Simulation summary

the reaction RhCl(PF3)2* → Rh(PF3)2* + Cl* on Rh(211) precovered with 5.6 Al per nm², 1.78 nm² cell by RPBE//rev-vdW-DF2 (remark: the clean surface's value is doubtful) -> change in transition-state energy from the clean surface, with both energies relative to the gas 0.03 eV
reaction RuCp2* → Ru(Cp)* + (Cp)* on Ru(10-15) precovered with 8.9 CO per nm², surface cell area 1.69 nm² by rev-vdW-DF2 (remark: this method missed its lab check on clean surfaces' barriers; the saddle has no imaginary mode on a rigid slab) -> change in transition-state energy from the clean surface, with both energies relative to the gas 2.58 eV
step Mo(C6H6)(CO)3* → Mo(cyclo[CCHCHCHCHCH])(CO)3* + H* on Mo(110) at a CO precoverage of 9.1 × 10¹⁴ cm⁻², surface cell area 1.75 nm² by optB88-vdW//rev-vdW-DF2 (remark: the same calculation in rev-vdW-DF2 missed its lab check on clean surfaces' barriers; the barrier may be too high, as the path starts above the reactants' lowest state; it binds differently on the clean surface) -> change in transition-state energy from the clean surface, with both energies relative to the gas 2.16 eV
the reaction SiH(CH3)3* → SiH(CH3)2* + CH3* on Ir(111) precovered with 2.5 Me-amd per nm², 1.61 nm² cell, Me-amd: N,N'-dimethylacetamidinate by rev-vdW-DF2 (remark: this method missed its lab check on clean surfaces' barriers; the clean surface's value is doubtful; the clean surface's cell may differ in width) -> change in transition-state energy from the clean surface, with both energies relative to the gas 0.80 eV